First-principles data

monoclinic Tl₃LaCe₂Se₆ (C2/m) by r2SCAN+rVV10 → electron mass 3° off the a-axis 11 m0, me*[010] 15 m0, electron effective mass at 3° from c* 22 m0
orthorhombic NbV₂Pt (Ama2) by r2SCAN → total magnetic moment per atom 0.00 μB per atom
tetragonal La₂Pt₄P₃ (I4̄m2) by r2SCAN → distance between the nearest platinum and phosphorus atoms 2.35 angstrom, distance between the nearest lanthanum and phosphorus atoms 3.15 angstrom
tetragonal Sc₅AlSb₂ (I4/mcm) by r2SCAN → calculated bandgap energy 0.00 eV